DFT results

| compound | symmetry | functional | result |
|---|---|---|---|
| Mg8PtZn2 | C2/m, monoclinic | r2SCAN | imaginary part of the interband dielectric function at 0.5 eV 98; imaginary part of the interband dielectric function at 0.75 eV 54; imaginary part of the interband dielectric function at 1 eV 31; imaginary part of the interband dielectric function at 1.25 eV 33; imaginary part of the interband dielectric function at 1.5 eV 40; imaginary part of the interband dielectric function at 2 eV 21 |
| LiPdF6 | R-3, rhombohedral | r2SCAN | mean net atomic charge of Li from Bader analysis 0.93 e; mean net atomic charge of Pd from Bader analysis 2.09 e; mean net atomic charge of F from Bader analysis -0.50 e |
| C8H5N4NaO4 | P-1, triclinic | r2SCAN+rVV10 shifted to the HSE06 gap | zero-frequency electronic refractive index 1.85; high-frequency dielectric constant 3.44; n at 589 nm 2.12; Δn (long-wavelength limit) 0.644; 589 nm birefringence 1.125; photon energy hν at the 1 per micron onset of direct absorption 2.45 eV |
| NiPS | P21/c, monoclinic | r2SCAN | ε′(633 nm) 4.8; ε_2 at 633 nm 17 |
| Rb2BiPuTe4 | P2/m, monoclinic | r2SCAN+rVV10 | energy above hull (E_hull) 2 meV per atom; cohesive energy 3.33 eV per atom; density 6.12 g/cm³; ΔE_f with SOC -1.040 eV per atom |
| Mg2NiRhSb2 | Ibam, orthorhombic | r2SCAN | antimony 5p occupation number per atom 4.1; mean energy of the filled antimony 5p states measured from the Fermi level -3.64 eV |
| Mg2Ir3PdSn4 | P-4m2, tetragonal | r2SCAN | hyperbolic bandwidth 0.00 eV; average interband dielectric loss factor ε″ over the 800–2500 nm band 34 |
| CaLa2Sb2 | P4/mbm, tetragonal | r2SCAN+rVV10 | imaginary part of the interband dielectric function at 3 eV 12; imaginary part of the interband dielectric function at 5 eV 8.8 |
| BaY2Mg3 | P4/mmm, tetragonal | r2SCAN | barium 5d density of states at the Fermi energy per eV per barium atom 1.15; yttrium 4d density of states at the Fermi energy per eV per yttrium atom 1.50 |
| Cs6MgBr8 | Fm-3m, cubic | HSE06 | calculated band gap 4.9 eV |
| MnMoN2 | Pbcm, orthorhombic | r2SCAN | unsigned quadrupole coupling constant (QCC) of Mo 1.73 MHz; position of the highest-frequency peak in the molybdenum NQR spectrum 0.515 MHz; V_zz(N) -0.84 ×10²¹ V/m²; N quadrupolar asymmetry parameter η_Q 0.06; unsigned quadrupole coupling constant (QCC) of N 0.414 MHz; position of the highest-frequency peak in the nitrogen NQR spectrum 0.316 MHz |
| Sc3Ni2In | P4/mmm, tetragonal | r2SCAN | distance between the nearest scandium and nickel atoms 2.71 Å; distance between the nearest scandium and indium atoms 3.13 Å |
| RbPuMo2O8 | P-3m1, trigonal | r2SCAN+U | net spin moment 0.4 μB per atom |
| Sc3Co2Ge7 | Cmmm, orthorhombic | r2SCAN | atomic volume 17 A^3/atom |
| SrCaGaGe | Amm2, orthorhombic | r2SCAN | single-crystal elastic constant C11 98.7 GPa; single-crystal elastic constant C12 20.1 GPa; single-crystal elastic constant C13 20.8 GPa; single-crystal elastic constant C22 82.2 GPa; single-crystal elastic constant C23 23.1 GPa; single-crystal elastic constant C33 68.1 GPa |
| K2Mo2O7 | P-1, triclinic | r2SCAN | bulk elastic modulus 32 GPa |